Crystal; Symmetry; Case; Functional; Remark; Result
InGaZnO4; P2/m; complex formed by a vacancy on the zinc sublattice and aluminum incorporated on the gallium sublattice, with its cations ordered, net spin 1 μB at charge +1 and 0 μB at charge 0; HSE06 + one-dimensional multiphonon theory; "one charge is never the lowest (negative U); the carrier changes its orbital on the way; other routes probably dominate; such values missed their lab check badly, and real capture can be far faster"; "direct nonradiative multiphonon electron capture cross section at T = 300 K, initial charge state +1 3.9e-15 cm²; direct nonradiative multiphonon electron capture cross section at T = 150 K, initial charge state +1 8.7e-15 cm²; direct nonradiative multiphonon electron capture cross section at T = 450 K, initial charge state +1 2.4e-15 cm²; direct multiphonon electron capture coefficient at 300 K for the defect in charge state +1 9.2e-08 cm³/s; Eσ for electron capture near 300 K, initial charge state q = +1 -0.03 eV"
Si(001)-(2×1):H surface (termination intact outside the sites involved); -; band of the rock of SiH3 bonded to Si (2 modes per cell) at the reacting site after the step Si2H6(g) → SiH3* + SiH3* (at the two atoms of one dimer (bare Si and bare C)), 2.4 nm² cell; rev-vdW-DF2; "not checked against measurements; the product may have lower forms"; absolute IR intensity A per cell (E-field perpendicular to the surface) 0.0 km/mol
amorphous phase of In-Ga-Zn-O with 1:4:1 cation stoichiometry; -; O atom (neighbours Ga at 1.80 Å (which has 4 O), Ga at 1.85 Å (4 O), In at 2.31 Å (6 O)), defect-free, quenched sample 6, 1 eV broadening, energy scale calibrated to ZnO's measured peak; r2SCAN with a full core hole; "not checked against measurements; a learned potential made the glass"; "O K-edge absorption cross section at the 1st of 4 peaks 0.98 Mb; σ_peak (O K-edge, 2nd of 4 peaks) 0.89 Mb; O K-edge XANES intensity at the top of peak 3 of 4 (as a cross section) 0.84 Mb; σ_abs at the 4th of 4 O K-edge maxima 0.51 Mb"
adsorbate-free Rh (111) facet; -; "C atom (bonded to 3 H and C; one of 2 alike) of intact adsorbed Ru(EtCp)2, coverage 1.01 per nm²"; r2SCAN on r2SCAN+rVV10 geometries; partly dissociated, with a bond stretched by over 18%; "Bader effective charge of carbon in the ground state -0.04 e; spread of initial-state C 1s binding-energy shifts over like sites (maximum minus minimum) 0.21 eV"
amorphous indium gallium oxide with an atomic In:Ga ratio of 1:5; -; "Ga atom (bonded to 5 O; 3.08 Å from the defect) at interstitial H (charge -1; as H on metal; nearest metals Ga at 1.6 Å, Ga at 1.7 Å, Ga at 2.7 Å, Ga at 3.1 Å and Ga at 3.1 Å)"; HSE06 on r2SCAN geometries; "such values missed their lab check; a learned potential made the glass; usually not the lowest form at this charge"; ⁷¹Ga quadrupolar coupling constant C_Q -5.8 MHz
amorphous In-Zn oxide (In:Zn = 1:3); -; "O atom (bonded to 1 In and 3 Zn; 3.27 Å from the defect) at interstitial H (charge -1; as a hydroxyl; nearest metals Zn at 2.4 Å, Zn at 2.7 Å, Zn at 2.7 Å, In at 2.8 Å and In at 2.9 Å)"; r²SCAN; "not checked against measurements; a learned potential made the glass; it may ionize in a larger cell; metals trap two of the electrons, and in HSE06 such forms are almost never as stable as charge +1; includes a lasting rearrangement of the glass; without the cell's charged background, about 0.2 eV higher per unit of positive charge; with the core hole its sign may differ"; "O 1s BE shift (initial state only) vs. mean O BE of the defect-free film -0.02 eV; initial-state ΔBE(O 1s) vs. the same atom without the defect -0.53 eV"
AlSb:Zn (F-43m, N_Zn = 5.4×10²⁰ cm⁻³, 3.12% of Al sites); -; periodic array of neutral dopants, at the undoped r2SCAN+rVV10 lattice, no spin-orbit coupling; r²SCAN; not checked against measurements; "hole Fermi energy Ev − EF of the undoped host at equal hole density in the rigid-band approximation 0.174 eV; DOS at the Fermi level in the rigid-band approximation (undoped host, same hole density) 4.7e+21 per eV per cm³"
chlorinated alpha-Al2O3 (0001) with 5.1 terminal Cl per nm² plus 5.1 bridging OH per nm²; -; "N atom (in C9H24HfN3; bonded to 2 C and Hf) of the adsorbed product of the step O-H* + Hf(NEtMe)4 → O-Hf(NEtMe)3* + HNEtMe, coverage 0.73 per nm²"; r2SCAN ΔSCF on r2SCAN+rVV10 geometries; "its lab check passed, but had no case like this; the product may have lower forms"; N 1s binding energy (referenced to the vacuum level of the adsorbate-free surface, calibrated to one measured line) 404.82 eV
antipolar orthorhombic (Pbca) ZrO2 with S on 3.12% of the anion sites; -; stress-free, Zr32O62S2 cell; GGA-PBEsol; not checked against measurements; relative energy with respect to the ferroelectric Pca2_1 phase -19.1 meV per formula unit
reaction CHCHC* → CHC* + CH* on Ni-terminated δ-Ni2Si(100) (axes b < a < c) precovered with 15.3 Si per nm²; -; 1.05 nm² cell; rev-vdW-DF2; "this method missed its lab check on clean surfaces' barriers; the surface itself rearranges"; "activation energy from the adsorbed reactant 2.02 eV; activation energy of the reverse reaction from the separately adsorbed products 2.18 eV; transition-state destabilisation relative to the clean surface, both energies referenced to the gas (positive = less stable) -0.01 eV"
freestanding Hf0.5Zr0.5O2 membrane with (100) faces and 6 cation layers, derived from the polar oIII polymorph (Pca2_1); -; polar axis c, Hf and Zr in alternate planes, with 2 NH3 taken up on each face per 26 Å² cell; HSE06 on r2SCAN+rVV10 geometries; "not checked against measurements; the lowest empty level may be a vacuum state; sensitive to the arrangement of H; the k-mesh can miss a band edge"; "electron affinity χ of the negatively poled surface 0.90 eV; computed Eg (counting any surface states) 4.25 eV"
Be_Ta in a-Ta50C25N25; -; mean over sites; r²SCAN; "not checked against measurements; a learned potential made the glass; only 1 site gave a value; sites were chosen for an easy hop of the host's atom"; "energy gained on bringing a Ta vacancy from far away to a neighbouring site 0.27 eV; difference in vacancy-mediated diffusion activation energy from Ta self-diffusion, taken as barrier difference less vacancy binding energy -1.31 eV"
amorphous Y2O3; -; reaction Y-O + NH3 → Y-NH2 + H-O of one molecule with one Y-O bond, at one 2.21 Å bond picked as typical, with the attacked Y bonded to 6 O, and the leaving O to 4 Y at angles of 94°, 106° and 132° to the bond; PBE0-D3(BJ) on r2SCAN+rVV10 geometries; "barely checked against measurements; a learned potential made the glass; other bonds change too; probably about 0.2 eV too low, to judge by coupled cluster on molecules; the search is unsure in glasses with a metal; the highest of 2 saddles; includes the molecule's move from another atom, where it may react more easily; the attacked bond doesn't fully break"; barrier to reaction from the molecule's energetically most favourable state beside the bond 0.96 eV
Ni; Fm-3m; step along [011] on the (100) surface, unreconstructed, one layer high, from the vicinal (3 -1 1) surface with terraces 3.7 Å wide, for the Ni atom with 7 neighbours within 2.94 Å; GGA-PBEsol; -; "outward relaxation perpendicular to the vicinal surface relative to the bulk-terminated position -0.11 angstrom; average relative bond-length change Δd/d_bulk -2.1 %; centre of the occupied d band (εd − EF) -1.69 eV; magnetic moment on the atom 0.75 μ_B"
amorphous carbon-doped silicon oxide (SiCOH) with a methyl/Si molar ratio of one third (represented by Si30C10O55H30); -; reaction Si-CH3 + CH3OH → Si-OCH3 + CH4 of one molecule with one Si-CH3 bond, at one 1.83 Å bond picked for a low product, with the attacked Si bonded to 3 O and 1 C, and the leaving C to 3 H and 1 Si at angles of 110°, 111° and 112° to the bond; PBE0-D3(BJ) on r2SCAN+rVV10 geometries; "not checked against measurements; the glass is a bond-switching model"; energy of the pre-reaction complex relative to the gas-phase molecule and the bare glass -0.41 eV
ZrSi2; Cmcm; interstitial S, most stable site, S taken from S2 gas; RPBE on rescaled r2SCAN geometries; not checked against measurements; "solution energy E_sol excluding zero-point energy 2.77 eV; ΔE_sol (with r2SCAN ZPE correction) 2.79 eV"